Calculated properties

| crystal | space group | functional | remark | net magnetization [μ_B/atom] |
|---|---|---|---|---|
| CaTh2S4 | I-42d | r2SCAN | the magnetic order is undecided | 0.03 |
| ThRhH5 | Pmc21 | r2SCAN | - | 0.00 |
| Na2AuBO4 | P42/m | r2SCAN | - | 0.00 |
| FeBe3 | P3m1 | r2SCAN | - | 0.00 |
| Sr2AgSb | Fm-3m | r2SCAN | - | 0.00 |
| HgS | Pa-3 | PBE | - | 0.00 |
| BiCuS2 | R-3m | r2SCAN+rVV10 | - | 0.00 |
| NbMo3Re3 | P-6m2 | r2SCAN+rVV10 | - | 0.00 |
| TaIrB | Pnma | PBE | - | 0.00 |
| Gd2ZnSeS3 | Pc | PBE | - | 0.00 |
| Ba3CuMn2O9 | P63/mmc | r2SCAN | - | 0.00 |
| EuMgSiO4 | I-4 | r2SCAN | - | 1.00 |
| Mg2MnO3 | Cmc21 | r2SCAN+U | - | 0.00 |
| Sc2RuAl3 | P63/mmc | r2SCAN | the magnetic order is undecided | 0.07 |
| CsCuSe | Cmcm | HSE06+D3 | - | 0.00 |
| LiBiBr6 | R-3 | r2SCAN+rVV10 | - | 0.00 |
| La6OsInGe | Immm | r2SCAN | - | 0.00 |
| Ba2ScGaS5 | Ima2 | r2SCAN | - | 0.00 |
| YPtAl | Pnma | PBE | - | 0.00 |
| CsVBr3 | P63/mmc | PBE | - | 0.00 |
| Zr2IBr2Cl3 | Amm2 | r2SCAN | - | 0.00 |
| Mg2Si | P6222 | PBE | - | 0.00 |
| AgScHf2O6 | P2/m | r2SCAN | - | 0.00 |
| CsTlGe2Br6 | R3m | HSEsol | - | 0.00 |